Within DFT-r2SCAN, CaC₂-I (space group #139) (+1.5% uniaxial strain along [110]) is found to have a computed band gap of 1.73 eV.
Within BLYP, zinc-blende SiGe (space group F-43m) (-1% biaxial strain in the (001) plane) is found to have a computed band gap of 0.67 eV. Measurements on Si0.5Ge0.5 (alloy, amorphous) find an optical gap of 1.45 eV (film, hydrogenated a-Si,Ge:H, about 50 at.% Ge, glow discharge, Tauc plot).
InP was studied in WC, where its computed band gap equals 0.54 eV. Measurements on it find a band gap of 1.34 eV (zinc blende, 300 K).
Within DFT-PBEsol, antifluorite Na₂Te (-0.8% biaxial strain in the (001) plane) is found to have a computed band gap of 2.04 eV.